Calculated properties

GaAs(110) (clean surface), surface As atom (bonded to 3 Ga, and to Ti of the adsorbate; 0.3 Å below the adsorbate-free surface's top heavy atom) beside the adsorbed product of the step TiCl4 → TiCl3* + Cl*, surface coverage 0.74 nm⁻² / PBEsol ΔSCF on r²SCAN+rVV10 geometries (remark: its lab check passed, but had no case like this; its calibration, in a metal, may not carry over; the product may have lower forms) / core-level As 3d5/2 binding energy (from the vacuum level of the adsorbate-free surface, calibrated to one measured line): 45.96 eV